Simulation summary

- a-InGaZnO4 model prepared by cooling at 3 K/ps, In atom (bonded to 6 O; 3.48 Å from the defect) at an O vacancy (charge 0; the missing O was bonded to 1 Ga and 2 Zn; nearest metals Zn at 1.5 Å, Ga at 1.7 Å, Zn at 1.9 Å, Zn at 3.2 Å and Zn at 3.5 Å): r²SCAN (remark: such values missed their lab check, which had only other elements; a learned potential made the glass) ¹¹⁵In nuclear quadrupole coupling constant (C_Q) -358 MHz, asymmetry η_Q of the quadrupole coupling tensor 0.48